Calculated properties

1. Hf2TiRu (space group P4/mmm), (001) in-plane biaxial strain of +1.5%: DFT (r2SCAN) a-axis lattice constant 3.272 Å, c-axis lattice parameter 6.917 Å, density ρ 11.35 g/cc, average distance from each atom to its closest neighbor 2.848 Å, shortest Hf–X distance (X in the first shell) 2.805 Å, maximum distance from Hf to its first-shell neighbors 3.272 Å
2. Pb7SnSe8 (space group Fm-3m), (001) in-plane biaxial strain of +1%: rSCAN mean atomic volume 29.5 Å3/atom
3. ZnAl2B6 (space group P6/mmm), P6/mmm atomic arrangement with 50% mixed pairs: SevenNet-0 (machine-learned potential) mean atomic volume 8.8 Å3/atom
4. SnInBiTe4, two-dimensional (2D) nanosheet, +2% uniaxial strain along the shortest lattice vector: DFT-PBEsol (remark: doubtful) electron affinity χ 4.87 eV
5. VMo2 (space group P-3m1): DFT (r2SCAN) mean atomic volume 14.9 Å3/atom
6. RbAg3F6 (space group Cmmm): DFT (r2SCAN) E_f -1.64 eV atom⁻¹
7. CuS2C2O6Cl6 (space group P-1): rev-vdW-DF2 theoretical band gap 0.00 eV
8. IrCu4Ag (space group P3m1), +2% uniaxial strain along [11-20]: DFT (LDA) theoretical band gap 0.00 eV